DFT results

Si(100)-(2×1):H with one H on each dimer atom, etch step H(g) → H (on the site's own Si), with the surface's Ge-Si parted (the first reaction of H• near the Si-Ge dimer bond of (*Ge)2(*GeH)SiH; Ge in place of three of the site's Si neighbours), 1.18 nm² cell by r²SCAN+rVV10 => product-state length of the new Si-H bond 1.50 angstrom